Computed values

amorphous InGaZnO4, O atom (bonded to 1 In, 1 Ga and 2 Zn; 3.28 Å from the defect) at an O vacancy (charge +2; the missing O was bonded to 1 Ga and 2 Zn; nearest metals Zn at 2.6 Å, Zn at 2.8 Å, Zn at 2.9 Å, Ga at 2.9 Å and Ga at 3.5 Å) | r²SCAN (remark: such values missed their lab check; a learned potential made the glass) | C_Q (e²qQ/h) of ¹⁷O: 0.99 MHz | quadrupolar asymmetry parameter η_Q: 0.66